First-principles data

Within N12-SX, In2Al4P3Sb3 (No. 115) (same cell size and shape as Ga2Al4P3Sb3) is found to have a calculated minimum direct band gap of 1.189 eV.
Within HSE06+D3(BJ), C4H6N4O3S2 (No. 2) (under biaxial strain of -1.5% in the (100) plane, other dimensions fixed) is found to have a calculated minimum direct band gap of 4.474 eV.
Within HSE, Cd3SbBr3 (No. 6) is found to have a calculated minimum direct band gap of 1.310 eV and a harmonic mean of the directional hole effective masses of 0.276 m0.
Within M06-SX, Rb2PdHg2Cl8 (C2/m) is found to have a calculated minimum direct band gap of 4.146 eV.
Within r²SCAN+D3(BJ), CSe2 (P42/mnm) (at 4 GPa) is found to have a calculated minimum direct band gap of 1.734 eV.
Within RS-DDH, CH7N3O3 (P21/c) is found to have a calculated minimum direct band gap of 7.811 eV.
Within mBJ, Be4ZnTe5 (No. 119) is found to have a calculated minimum direct band gap of 2.608 eV.
C10H6Te2 (No. 2) (under biaxial strain of -3.6% in the (001) plane) was studied in r²SCAN+D3(BJ), where its calculated minimum direct band gap equals 2.085 eV.